InSb2Se in C2/m | r²SCAN+SOC (remark: The undoped crystal's own electrons and holes change the coefficient by 10 μV/K or more up to 10¹⁹ per cm³ at 300 K, up to 10²⁰ at 600 K and up to 10²⁰ at 900 K, and the second set's often at heavier doping and lower temperature too. Those values hang on the overlap, and on giving electrons and holes the same relaxation time. r2SCAN can close a real gap. HSE06 gives these bands a gap of 0.17 eV) | conductivity-to-relaxation-time ratio (undoped, most conductive direction, 300 K) 3.3 ×10¹⁸ per Ω m s | conductivity-to-relaxation-time ratio (undoped, most conductive direction, 600 K) 8.5 ×10¹⁸ per Ω m s | conductivity-to-relaxation-time ratio (undoped, most conductive direction, 900 K) 16 ×10¹⁸ per Ω m s | second-highest principal conductivity over scattering time at 300 K without doping 0.64 ×10¹⁸ per Ω m s | second-highest principal conductivity over scattering time at 600 K without doping 1.7 ×10¹⁸ per Ω m s | second-highest principal conductivity over scattering time at 900 K without doping 3.5 ×10¹⁸ per Ω m s